| Crystal | Symmetry | Case | Functional | net spin moment [μB/atom] |
|---|---|---|---|---|
| Co9Cu5 | P3m1, No. 156 | (0001) in-plane biaxial strain of -2.4% | r²SCAN | 1.12 |
| Nb4Mn5Fe3 | Amm2, No. 38 | - | GGA-PBE | 0.00 |
| MnGeCl6 | R3, No. 146 | - | rev-vdW-DF2 | 0.62 |
| VMoSTe3 | P3m1, No. 156 | lattice fixed to that of WMoSTe3 | HSEsol | 0.17 |